Calculated properties

LAK ΔSCF on r2SCAN geometries predicts that an O atom (neighbours Ga at 1.85 Å (which has 4 O), Zn at 1.97 Å (3 O), Zn at 2.04 Å (5 O), Zn at 2.21 Å (4 O); 2.92 Å from the defect) at an O vacancy (charge 0; the missing O was bonded to 1 Ga and 3 Zn; nearest metals Ga at 1.6 Å, Zn at 1.6 Å, Zn at 2.1 Å, Zn at 2.4 Å and Ga at 3.4 Å) in amorphous In-Ga-Zn oxide (In:Ga:Zn = 1:3:6) (remark: not checked against measurements; a learned potential made the glass) has a ΔE_B(O 1s) with respect to the pristine-film O average of 0.02 eV. r2SCAN ΔSCF predicts that an O atom (neighbours Ga at 1.84 Å (which has 4 O), Ga at 1.86 Å (4 O), Zn at 2.01 Å (4 O); 2.18 Å from the defect) at an O vacancy (charge +2; the missing O was bonded to 2 Ga and 1 Zn; nearest metals Ga at 2.0 Å, Ga at 2.3 Å, Ga at 2.6 Å, Zn at 2.7 Å and In at 3.4 Å) in amorphous multicomponent oxide with In, Ga and Zn cations in a mole ratio of 1:4:1 (remark: not checked against measurements; a learned potential made the glass; includes a lasting rearrangement of the glass; without the cell's charged background, about 0.2 eV higher per unit of positive charge) has a ΔE_B(O 1s) with respect to the pristine-film O average of 0.42 eV. HSE06 ΔSCF on r2SCAN geometries predicts that a Sc-for-Ti substitution in tetragonal strontium titanium oxide (space group I4/mcm, #140) (charge -1, atom: O with 1 Ti at 1.88 Å, 1 Sc at 2.04 Å and 4 Sr at 2.66 to 2.88 Å, 2.0 Å from the defect) (remark: such values missed their lab check) has an O 1s BE shift referenced to the same crystallographic site in the pristine host of -0.12 eV and a ΔE_B(O 1s) relative to the perfect-crystal O site average of -0.11 eV. r2SCAN ΔSCF on r2SCAN+rVV10 geometries gives an O atom (in a molecule with no bond to the surface; bonded to C; accepting an H bond from N, accepting an H bond from O) of intact adsorbed 2,2,6,6-tetramethyl-3,5-heptanedione (enol) on β-Si₃N₄(0001) termination carrying 6.0 NH₂ + 6.0 NH per nm² (coverage 0.67 per nm²) (remark: not checked against measurements; less sure, as electrons probably drifted into a level that the hole pulls down) a core-level O 1s binding-energy shift (relative to O bonded to C in gaseous Hthd) of -0.67 eV and a final-state (screening) part of the O 1s shift (relative to O bonded to C in gaseous Hthd) of -0.80 eV. HSE06 ΔSCF gives an O atom (bonded to 2 Si at 1.60 to 1.72 Å with an angle of 138°; 3.4 Å from the defect's centre; 0.1 Å into the amorphous SiO2 from the interface) at interstitial H (charge -1; 2.6 Å into the Si from the interface) in a stack of SiO2 on Si(110) (remark: atoms' shifts narrowly missed their lab check; one small model of the interface) an O 1s core-electron binding energy shift (ΔCEBE), zeroed at the interior average of the amorphous SiO₂ film without the defect of -2.31 eV. HSE06 ΔSCF on r2SCAN geometries predicts that an O atom (neighbours Zn at 1.90 Å (which has 4 O), Zn at 1.92 Å (4 O), Zn at 2.02 Å (5 O), Zn at 2.16 Å (5 O); 3.2 Å from the defect) at interstitial H (charge -1; as H on metal; nearest metals Zn at 1.7 Å, Ga at 1.7 Å, Ga at 3.2 Å, Ga at 3.3 Å and Ga at 3.4 Å) in Ga-Zn-O in the amorphous phase (Ga:Zn at. ratio 2:1) (remark: not checked against measurements; a learned potential made the glass; usually not the lowest form at this charge; includes a lasting rearrangement of the glass; without the cell's charged background, about 0.2 eV higher per unit of positive charge) has a ΔE_B(O 1s) with respect to the pristine-film O average of -0.62 eV. HSE06 ΔSCF on r2SCAN geometries gives an O atom (neighbours Zn at 1.98 Å (which has 4 O), Zn at 2.01 Å (3 O), In at 2.14 Å (6 O), In at 2.15 Å (6 O); 2.64 Å from the defect) at an O vacancy holding one H (charge -1; as H on metal; the missing O was bonded to 4 Zn; nearest metals Zn at 1.7 Å, Zn at 1.7 Å, Zn at 1.9 Å, Zn at 2.3 Å and Zn at 3.2 Å) in amorphous In-Zn oxide (In:Zn = 1:2) (remark: not checked against measurements; a learned potential made the glass; it may ionize in a larger cell; metals trap two of the electrons, and in HSE06 such forms are almost never as stable as charge +1; without the cell's charged background, about 0.2 eV higher per unit of positive charge) a ΔE_B(O 1s) with respect to the pristine-film O average of -0.09 eV. r2SCAN ΔSCF on HSE06 geometries predicts that an O atom (bonded to 2 Si at 1.61 to 1.70 Å with an angle of 160°; 1.7 Å from the defect's centre; at the Si/SiO2 interface at the channel's lower face) at a Si dangling bond (backed by two Si and one O) (charge -1; 0.1 Å into the Si from the Si/SiO2 interface at the channel's lower face) in a stack of Hf₀.₅Zr₀.₅O₂/SiO₂ gate stack on Si(001) (remark: atoms' shifts narrowly missed their lab check; one small model of the interface) has an O 1s binding energy shift with respect to the average peak position within the amorphous SiO₂ on top of the channel without the defect of -2.22 eV. r2SCAN ΔSCF on HSE06 geometries predicts that an added O atom (bonded to 2 Si at 1.62 Å with an angle of 124°; 1.1 Å into the amorphous SiO2 from the Si/SiO2 interface at the channel's upper face) at interstitial O (charge 0; 1.1 Å into the amorphous SiO2 from the Si/SiO2 interface at the channel's upper face) in a stack of HfO2/SiO2 on Si(001) (remark: atoms' shifts narrowly missed their lab check; one small model of the interface; atoms move off their sites) has an O 1s binding energy shift with respect to the average peak position within the amorphous SiO₂ on top of the channel without the defect of -0.51 eV. PBEsol ΔSCF on HSE06 geometries predicts that an added O atom (bonded to 2 Al at 1.75 to 1.85 Å and 1 In at 2.16 Å; 1.8 Å into the amorphous Al2O3 from the interface) at interstitial O (charge -2; 1.8 Å into the amorphous Al2O3 from the interface) in a stack of bilayer of a-Al₂O₃ on top of a-InGaZnO₄ (remark: atoms' shifts narrowly missed their lab check; one small model of the interface; includes a wider rearrangement of the stack; atoms move off their sites) has an O 1s core-electron binding energy shift (ΔCEBE), zeroed at the interior average of the amorphous Al₂O₃ film without the defect of -0.97 eV, an O 1s ΔBE (initial-state part, ref. mean BE inside a-Al₂O₃ without the defect) of -0.56 eV and an O 1s binding energy shift arising from final-state effects, relative to the average line inside the amorphous Al₂O₃ in the absence of the defect of -0.41 eV. LAK ΔSCF on r2SCAN geometries gives an O atom (neighbours Ga at 1.86 Å (which has 4 O), Ga at 2.02 Å (5 O), In at 2.12 Å (6 O), In at 2.18 Å (6 O)) in amorphous In-Ga-Zn oxide (In:Ga:Zn = 3:2:1) (defect-free, quenched sample 5) (remark: not checked against measurements; a learned potential made the glass) a ΔE_B(O 1s) with respect to the pristine-film O average of 0.38 eV. HSE06 ΔSCF on r2SCAN geometries gives a complex of a Ga-for-Al substitution and a La-for-Al substitution in alpha-aluminium oxide (space group R-3c, #167) (charge 0, atom: O with 2 Al at 1.84 to 1.94 Å, 1 Ga at 1.88 Å and 1 La at 2.46 Å, 1.9 Å from the defect) (remark: such values missed their lab check) an O 1s core-level shift relative to the perfect crystal of -0.50 eV. r2SCAN ΔSCF on HSE06 geometries predicts that an added O atom (bonded to 3 In at 2.06 to 2.13 Å; 2.2 Å into the amorphous InGaZn4O7 from the interface) at interstitial O (charge -2; 2.2 Å into the amorphous InGaZn4O7 from the interface) in a stack of bilayer of a-Al₂O₃ on top of a-InGaZn₄O₇ (remark: atoms' shifts narrowly missed their lab check; one small model of the interface; includes a wider rearrangement of the stack) has an O 1s core-electron binding energy shift (ΔCEBE), zeroed at the interior average of the amorphous InGaZn₄O₇ film without the defect of -1.11 eV. PBEsol ΔSCF on HSE06 geometries predicts that an O atom (bonded to 2 Hf at 2.03 to 2.04 Å and 1 Zn at 2.07 Å; 2.4 Å from the defect's centre; 1.5 Å into the amorphous HfO2 from the interface) at an O vacancy with added NH (charge 0; 0.1 Å into the amorphous In3GaZn2O8 from the interface) in a stack of amorphous HfO2 on amorphous In3GaZn2O8 (remark: atoms' shifts narrowly missed their lab check; one small model of the interface; a lower structure may be missing) has an O 1s core-electron binding energy shift (ΔCEBE), zeroed at the interior average of the amorphous HfO₂ film without the defect of -0.76 eV, an O 1s ΔBE (initial-state part, ref. mean BE inside a-HfO₂ without the defect) of -0.63 eV and an O 1s binding energy shift arising from final-state effects, relative to the average line inside the amorphous HfO₂ in the absence of the defect of -0.13 eV. r2SCAN ΔSCF gives Zr on La's site next to interstitial H in hexagonal La2O3 (space group P-3m1) (charge -2, atom: O with 5 La at 2.47 to 2.80 Å, 3.4 Å from the defect) (remark: such values missed their lab check) an O 1s BE shift referenced to the same crystallographic site in the pristine host of -0.39 eV, a ΔE_B(O 1s) relative to the perfect-crystal O site average of -0.65 eV, an initial-state term of ΔE_B(O 1s) (defective minus perfect crystal, same site) of -0.37 eV and a final-state relaxation contribution to the O 1s BE shift from the perfect-lattice value at the same site of -0.02 eV. HSE06 ΔSCF on r2SCAN geometries predicts that an O atom (neighbours Zn at 1.92 Å (which has 4 O), Zn at 1.93 Å (4 O), In at 2.08 Å (5 O); 2.77 Å from the defect) at an O vacancy holding one H (charge -1; as H on metal; the missing O was bonded to 3 In and 1 Zn; nearest metals In at 2.0 Å, In at 2.1 Å, Zn at 2.4 Å, Zn at 3.2 Å and Zn at 3.2 Å) in amorphous multicomponent oxide with In, Ga and Zn cations in a mole ratio of 2:1:3 (remark: not checked against measurements; a learned potential made the glass; it may ionize in a larger cell; metals trap two of the electrons, and in HSE06 such forms are almost never as stable as charge +1; includes a lasting rearrangement of the glass; without the cell's charged background, about 0.2 eV higher per unit of positive charge) has a ΔE_B(O 1s) with respect to the pristine-film O average of -1.18 eV. r2SCAN ΔSCF on HSE06 geometries gives an O atom (bonded to 2 Si at 1.65 to 1.66 Å with an angle of 160°; 2.7 Å from the defect's centre; 2.4 Å into the amorphous SiO2 from the Si0.75Ge0.25/SiO2 interface at the channel's upper face) at a Si dangling bond (backed by one Ge, one O and one Si) with added OH (charge 0; 0.2 Å into the amorphous SiO2 from the Si0.75Ge0.25/SiO2 interface at the channel's upper face) in a stack of HfO₂/SiO₂ on Si₀.₇₅Ge₀.₂₅(001) pseudomorphically strained to Si (remark: atoms' shifts narrowly missed their lab check; one small model of the interface; the alloy is an ordered stand-in) an O 1s binding energy shift with respect to the average peak position within the amorphous SiO₂ on top of the channel without the defect of 0.33 eV. r2SCAN ΔSCF gives an O atom (neighbours Zn at 1.91 Å (which has 4 O), Ga at 1.93 Å (5 O), In at 2.06 Å (5 O); 3.18 Å from the defect) at an O vacancy with one H 2.3 Å away (charge -1; as H on metal; the missing O was bonded to 3 In and 1 Ga; the metals nearest to the vacant site are In at 1.9 Å, In at 1.9 Å, Ga at 2.1 Å, In at 2.6 Å and Ga at 3.6 Å) in InGaZnO₄ (amorphous) (remark: not checked against measurements; a learned potential made the glass; it may ionize in a larger cell; metals trap two of the electrons, and in HSE06 such forms are almost never as stable as charge +1; without the cell's charged background, about 0.2 eV higher per unit of positive charge) a ΔE_B(O 1s) with respect to the pristine-film O average of -0.45 eV. HSE06 ΔSCF on r2SCAN geometries gives an O atom (neighbours Zn at 1.92 Å (which has 4 O), Zn at 1.93 Å (4 O), Zn at 1.97 Å (4 O), Zn at 1.97 Å (3 O); 2.5 Å from the defect) at an O vacancy with one H 2.4 Å away (charge -1; as H on metal; the missing O was bonded to 1 In and 3 Zn; the metals nearest to the vacant site are In at 1.7 Å, Zn at 1.8 Å, Zn at 2.0 Å, Zn at 2.3 Å and In at 3.3 Å) in amorphous In-Zn oxide (In:Zn = 1:3) (remark: not checked against measurements; a learned potential made the glass; it may ionize in a larger cell; metals trap two of the electrons, and in HSE06 such forms are almost never as stable as charge +1; without the cell's charged background, about 0.2 eV higher per unit of positive charge) a ΔE_B(O 1s) with respect to the pristine-film O average of -0.52 eV. HSE06 ΔSCF predicts that an O atom (bonded to 1 H at 0.97 Å and 2 Si at 1.74 to 1.87 Å; bonded to the added H; 1.0 Å into the amorphous SiO2 from the interface) at interstitial H (charge +1; 1.2 Å into the amorphous SiO2 from the interface) in a stack of Si₀.₇₅Ge₀.₂₅(110)/SiO₂ heterostructure with the Si₀.₇₅Ge₀.₂₅ epitaxially strained to Si (remark: atoms' shifts narrowly missed their lab check; one small model of the interface) has an O 1s core-electron binding energy shift (ΔCEBE), zeroed at the interior average of the amorphous SiO₂ film without the defect of 2.39 eV. r2SCAN ΔSCF on HSE06 geometries gives an O atom (bonded to 3 Hf at 2.03 to 2.14 Å; 2.8 Å from the defect's centre; 7.2 Å into the amorphous HfO2 from the interface) at an O vacancy (charge 0; 6.6 Å into the amorphous HfO2 from the interface) in a stack of HfO2 on Si(001) (remark: atoms' shifts narrowly missed their lab check; one small model of the interface) an O 1s core-electron binding energy shift (ΔCEBE), zeroed at the interior average of the amorphous HfO₂ film without the defect of -0.29 eV. PBEsol ΔSCF on HSE06 geometries gives an added O atom (bonded to 4 Ga at 1.98 to 2.11 Å; 1.5 Å into the GaN from the interface at the Ga face (0001) of GaN) at an N vacancy with added O (charge +1; 1.5 Å into the GaN from the interface at the Ga face (0001) of GaN) in a stack of Al2O3 on GaN(0001) (remark: atoms' shifts narrowly missed their lab check; one small model of the interface; the glass has partly ordered; includes this model's interface dipole) an O 1s core-electron binding energy shift (ΔCEBE), zeroed at the interior average of the amorphous Al₂O₃ film without the defect of 0.87 eV, an O 1s ΔBE (initial-state part, ref. mean BE inside a-Al₂O₃ without the defect) of 2.31 eV and an O 1s binding energy shift arising from final-state effects, relative to the average line inside the amorphous Al₂O₃ in the absence of the defect of -1.44 eV. PBEsol ΔSCF on r2SCAN geometries gives an O atom (bonded to 1 Pt at 2.05 Å and 2 Zr at 2.07 to 2.14 Å; 2.1 Å into the amorphous ZrO2 from the electrode's outer plane) in a stack of amorphous ZrO₂ sandwiched between two Pt(111) electrodes (remark: atoms' shifts narrowly missed their lab check; one small model of the interface; the shift's zero is unsure by a few tenths of an eV) a core-level shift (CLS) of O 1s from its mean binding energy in amorphous ZrO₂ between 3 and 5.5 Å from the metal of 0.10 eV, an initial-state O 1s CLS relative to the average line 3 to 5.5 Å into the amorphous ZrO₂ from the metal of 0.50 eV and a final-state contribution to the O 1s core-level shift relative to the mean line in amorphous ZrO₂ 3 to 5.5 Å from the metal of -0.40 eV. PBEsol ΔSCF on r2SCAN+rVV10 geometries predicts that an O atom (in C3H9O4Si; bonded to O and Si) of the adsorbed product of the step O-SiMe2(OMe)* + O3 → O-SiMe(OMe)(OOOMe)* (earlier: SiMe2(OMe)2 binds at O-H and loses OMe as MeOH) on low-cristobalite SiO₂ (101) facet terminated by single silanols at 4.9/nm² (coverage 0.61 per nm²) (remark: not checked against measurements; the product may have lower forms; less sure, as electrons probably drifted into a level that the hole pulls down) has an O 1s binding energy minus that of O bonded to O in gaseous O₃ of -2.92 eV.